Simulation summary

tetragonal (P42/nmc) Hf0.5Zr0.5O2 co-doped with Al on 6.25% and Ti on 3.12% of the cation sites, with compensating vacancies on 1.56% of the O sites, no applied stress, one SQS realization with cell contents Zr15Hf14Al2TiO63
functional: r2SCAN+rVV10
remark: the tetragonal cell is distorted, and is tetragonal only on average
crystal volume per cation-sublattice site: 33.18 Å^3

O-deficient orthorhombic Pca2_1 Hf0.5Zr0.5O2 with uncompensated vacancies on 1.56% of the O sites, in-plane cell vectors of the polar phase's (001) plane scaled by +2% biaxial strain, own orientation of lowest energy, one special quasi-random Hf16Zr16O63 cell
functional: r2SCAN+rVV10
crystal volume per cation-sublattice site: 34.24 Å^3
mean in-plane stress (tensile positive): 6.7 GPa